DFT results

We ran r2SCAN on the Al3Mn2 (100) surface in P4_132 (a half-occupied layer of Al termination above Mn) and found that its work function is 4.19 eV.
We ran r2SCAN on a (0001)-oriented surface of AgInSe2 (silver indium selenide) in R-3m (a half-occupied layer of In termination above Se) and found that its work function is 5.29 eV.
We ran r2SCAN on the (10-11) surface of TiAs in P63/mmc (ending in Ti over As) and found that its work function is 3.43 eV.
We ran r2SCAN+rVV10 on the (100) surface of Bi2OS2 in P4/nmm (ending in Bi2OS2 over Bi2OS2) and found that its change in distance of the outermost O atoms from the slab midplane on relaxation is -0.19 angstrom and its change in distance of the outermost S atoms from the slab midplane on relaxation is -0.01 angstrom.
When H_i in Zn2CdS3 in Cc (growth conditions giving the lowest defect formation energy) is calculated with r2SCAN with HSE06 band edges, the defect formation energy at mid-gap is 1.72 eV.
We ran HSE06 on the Ca_Ga-F_i complex in wurtzite gallium nitride (remark: Ca_Ga–F_i can rearrange into a lower defect; shallow levels aren't counted) and found that its most negative thermodynamically stable charge state is -2 e.
We ran r2SCAN+rVV10 with HSE06 band edges on Sc on Mg's site in α-Mg3Bi2 in P-3m1 (site 1a at 0 0 0, in the growth that favours it most) (remark: further charges may be stable) and found that its ΔEf(q = +1) with the Fermi energy at the VBM is -0.03 eV.
We ran PBE0 on the F_O-V_O complex in quartz (silica) in P3_221 (remark: F_O–v_O(+3) may not be converged) and found that its binding energy (F_O (q = +1) + V_O (q = +2) → (F_O-V_O) (q = +3), positive if bound) is -0.80 eV.